Calculations on AlMgNaS4Zn in I-4 with DFT (r2SCAN) yield a strain ε of the best symmetry-retaining coincidence lattice with InP(001) of 0.9 %, a minimal coincident interface area (MCIA) with InP(001) at 2% tolerance of 35 Å², an epitaxial strain on InP(001) (best simple symmetry-preserving lattice match) of 0.9 % and a lattice mismatch strain with the InP(001) substrate at the best simple match of 0.9 %.